Formula & Symmetry & System & Method & Remark & Net magnetic moment [μB per atom] \\
\hline
wolframite-type NiMoO$_4$ & - & biaxially strained by -1% in the (010) plane & optB88-vdW & not the ground state & 0.33 \\
Ba$_2$V$_2$Se$_2$OF$_2$ & I4/mmm & - & GAM & not the ground state & 0.67 \\
Fe2AlGa3 & C2 & - & PBEsol+SOC & - & 0.33 \\
CaRuNiO6 & P312 & - & HSE06 & - & 0.22 \\
WVS2Se2 & P-6m2 & - & LDA & - & 0.00 \\
Fe2RuIn3 & P4/mmm & - & WC & - & 0.64 \\
yttrium lutetium cobalt carbide Y$_3$LuCo$_4$C$_4$ & I$\bar{4}$2m & - & PBEsol & - & 0.11 \\
niobium rhodium bismuth antimonide Nb$_2$Rh$_2$BiSb & P$\bar{4}$m2 & - & r2SCAN & doubtful & 0.33 \\
manganese platinum bismuth antimonide Mn$_4$Pt$_4$BiSb$_3$ & P$\bar{4}$3m & - & TM & - & 1.35 \\
BaSrCrTaO$_6$ & F$\bar{4}$3m & pressurized to 2 GPa & HSE06 & not the ground state & 0.30 \\
Mn3Ge4S3Se4 & R3m & - & r2SCAN & not the ground state & 1.07 \\
MnSnS4 & P2/m & - & MS-PBEl & - & 0.50 \\
VCo2 & Immm & - & r2SCAN & doubtful & 0.79 \\
ScCo2Ag & P4/mmm & - & r2SCAN & - & 0.51 \\
Pt-Ni compound PtNi$_4$ & I4/m & -4.5% axial strain in the [110] direction & PBEsol+SOC & - & 0.55 \\
Ti-Pd-Cu-Au compound TiPdCuAu & I$\bar{4}$m2 & - & HSE06 & - & 0.22 \\
Nb-Co compound NbCo$_5$ & P$\bar{6}$2m & - & PBEsol & - & 0.68 \\
HfCrC & P3m1 & - & PBEsol+SOC & - & 0.29 \\
Cu$_2$MnSiSe$_4$ & Fmm2 & - & r2SCAN & - & 0.00 \\
MnAlTe & F-43m & on the lattice of MnRhTe & PBEsol & - & 1.00 \\
ZrV3Ru4 & P4/mmm & - & HSEsol & - & 0.37 \\
Sr$_2$Cr$_3$As$_2$O$_2$ & I$\bar{4}$m2 & -3% equibiaxial strain in (001), other strain components zero & HSE06 & - & 0.37 \\
hafnium vanadium phosphide Hf$_3$VP$_4$ & P3m1 & - & PBEsol & - & 0.02 \\
Heusler Co2MnSb & Fm-3m & at 6 GPa & r2SCAN+rVV10 & - & 1.50 \\